Calculated properties

Task: estimate the WC result for ReAlGe (space group P4/nmm) (on the lattice of ReAlSi) (remark: doubtful: the gap is so narrow that the bands may be crossed or inverted).
Answer: theoretical smallest direct gap 0.911 eV

Measurements on unstrained ZnTe (F-43m) find a band gap of 2.2 eV (approximate).
Q: What does r2SCAN meta-GGA give for ZnTe (space group #181) (+1.5% axial strain in the [0001] direction)?
A: The theoretical smallest direct gap is 1.100 eV.